{"compound": "LiCa", "space_group": "Pm-3m", "method": "r²SCAN+rVV10", "volume [Å3/atom]": 31.9}
{"compound": "BaRh", "space_group": "P63/mmc", "method": "DFT-r2SCAN", "heat of formation [eV atom⁻¹]": -0.21}
{"compound": "Ba2Ca2Bi2O", "space_group": "I4/mmm", "method": "DFT-HSE06", "calculated band gap Eg [eV]": 0.86}
{"compound": "Zn2TaN3", "space_group": "P-3m1", "method": "HSE06+D3", "volume [Å3/atom]": 11.3}
{"compound": "Rb2H2TeO5", "space_group": "P-1", "method": "DFT-r2SCAN", "self-trapping energy EST of a hole [eV]": 1.23, "STH level depth [eV]": 2.98}
{"compound": "ZnGaON", "space_group": "Pmc21", "method": "r²SCAN+rVV10", "net magnetic moment μ [Bohr magnetons per atom]": 0.00}
{"compound": "Ir overlayer on Pt/Ag(111) (−2% applied strain, 50 °C, 100 Pa)", "method": "RPBE", "O + H reaction barrier [eV]": 1.39, "ΔE‡(OH + H) [eV]": 0.79}
{"compound": "Li2NH", "space_group": "Pnma", "measured": "Li2NH (phase not stated): density = 1.48 g/cm³", "method": "r²SCAN+rVV10", "theoretical density [g/cc]": 1.47, "E_compound − E_competing phases [meV per atom]": -21, "cohesive energy [eV atom⁻¹]": 3.20}